First-principles data

| Formula | Functional | Calculated Eg^dir [eV] |
|---|---|---|
| hexagonal perovskite Ta4Ba5O15 | HSE06 | 4.58 |